Calculated properties

With PET-OMat-S (machine-learned potential), we obtain for tetragonal CdAs<sub>2</sub> in No. 98 (-1.6% uniaxial strain parallel to [110]) an average κ<sub>L</sub> at 300 K of 2.001 W/(m K), a 300 K lattice thermal conductivity (LTC) transverse to the c axis of 1.489 W/(m K), a phonon thermal conductivity along the c-axis at 300 K of 3.024 W/(m K) and an orientation-averaged phonon thermal conductivity at 300 K for isotopically pure material of 2.010 W/(m K).
With MS2, we obtain for CuAu-I-type NiMn a density of states within about 0.2 eV of the Fermi energy of 0.455 states/eV per atom, an average Fermi velocity of 4.765 10⁵ m/s, a near-E<sub>F</sub> spin polarization of -25.65 % and a maximum site-projected spin moment of 3.761 μ_B.
Calculations on hexagonal InTi<sub>3</sub>N<sub>2</sub> in No. 194 with SevenNet-l3i5 (machine-learned potential) yield a compression modulus of 175 GPa.
Calculations on monoclinic WO<sub>3</sub> in No. 14 (+3% uniaxial strain parallel to [010]) with r2SCAN0+SOC (remark: doubtful: the cells may differ in a second way, such as a distortion that only some of them made, so their differences needn't come from the stated change) yield a computed E<sub>g</sub> of 3.70 eV. Experiment gives WO3 (P21/c) a band gap of 2.8 eV (n-type).
Calculations on orthorhombic Au<sub>2</sub>SiTe<sub>3</sub> in No. 36 with MACE-MPA-0+D3(BJ) (machine-learned potential) yield a lowest q = 0 optical phonon frequency ν<sub>opt</sub> (minus sign if imaginary) of -28.10 1/cm.
Calculations on InGaZnO4 in R3m with HSE06 hybrid DFT yield a computed E<sub>g</sub> of 2.96 eV. As measured, InGaZnO4 (R-3m) has a band gap of 3.5 eV (single crystal).
With HSE06 hybrid DFT, we obtain for Hf2SiO in P63/mmc a heat of formation of -1.33 eV atom⁻¹.
Calculations on Hf4SiC2S in P-6m2 with r2SCAN meta-GGA yield a volume per atom of 15.2 Å3/atom.
With DFT (PBEsol), we obtain for triclinic GaIn<sub>2</sub>AlS<sub>2</sub>Se<sub>4</sub> in No. 1 a S-wave velocity of the polycrystalline material of 1.888 km/s and an elastic-constant Debye temperature T<sub>D</sub> of 211.8 K.
With DFT-LDA, we obtain for MgTiCuPt in F-43m (remark: doubtful: it includes the strain energy of another functional's geometry) a heat of formation of -0.52 eV atom⁻¹.
With HSE06 hybrid DFT, we obtain for cubic PdBaF<sub>6</sub> in No. 225 a computed smallest direct gap of 4.543 eV.
With PET-OMat-S (machine-learned potential), we obtain for rhombohedral Mo<sub>2</sub>N in No. 166 a heat of formation of -0.29 eV atom⁻¹. Measurements on Mo2N (phase not stated) find a formation enthalpy of -19.5 kcal/mol (298 K).
Calculations on monoclinic Sb<sub>4</sub>Se<sub>4</sub>TeS in No. 10 with HSE06+D3(BJ) yield a volume per atom of 25.7 Å3/atom.
With r2SCAN+D3(BJ), we obtain for Ca2In2S5 in P-3m1 a volume per atom of 24.9 Å3/atom.
With AM05, we obtain for rhombohedral Al<sub>5</sub>In<sub>2</sub>Sb<sub>4</sub>As<sub>3</sub> in No. 160 (pressurized to 3 GPa) a volume per atom of 26.8 Å3/atom.
With r2SCAN meta-GGA, we obtain for KInC2O6 in R-3 (+0.8% biaxial strain in the (0001) plane) a lattice parameter a of 5.002 angstrom, a unit-cell edge length c of 18.34 angstrom, a crystal density of 3.434 g/cm³, a mean NN distance of 1.517 angstrom, a shortest K–neighbor distance in the first coordination shell of 2.722 angstrom and a longest K–neighbour distance in the first coordination sphere of 2.722 angstrom.
Calculations on monoclinic NbP<sub>2</sub> in No. 12 ([010] axis strained by +3.6%, remaining dimensions unchanged) with AM05 yield a strain energy E<sub>s</sub> of 15.93 meV/atom and a uniaxial stress σ (positive in tension) of 9.112 GPa.
Calculations on orthorhombic ZnSr<sub>2</sub>PAs in No. 36 with DFT (PBEsol) yield a heat of formation of -0.97 eV atom⁻¹.
Calculations on monoclinic GaInSe<sub>2</sub> in No. 11 with DFT (PBEsol) (remark: doubtful: it relaxed to a cell whose proportions differ from the given one's by over 8%) yield a static dielectric constant κ of 18.4.
With DFT (PBEsol), we obtain for tetragonal PtSrGe<sub>3</sub> in No. 107 (+1.2% uniaxial strain parallel to [001]) a density of states within about 0.2 eV of the Fermi energy of 0.323 states/eV per atom, a strain energy E<sub>s</sub> of 0.757 meV/atom and a uniaxial stress σ (positive in tension) of 0.969 GPa.
With r2SCAN+D3(BJ), we obtain for β-GaSe in No. 194 (initialized in the P63/mmc phase) a heat of formation of -0.68 eV atom⁻¹. Experimentally, GaSe (phase not stated) has a formation enthalpy of -161.2 kJ/mol.
Calculations on LaPtAu2 in I4/mmm with DFT (PBEsol) yield a volume per atom of 19.9 Å3/atom.
With DFT-LDA, we obtain for monoclinic Mg<sub>2</sub>Ge<sub>2</sub>P<sub>3</sub>Sb in No. 5 a harmonic mean of the directional hole effective masses of 0.203 m0.
Calculations on CdIn₂TeSSe₂ in P1 with BLYP+D3(BJ) yield a volume per atom of 29.4 Å3/atom.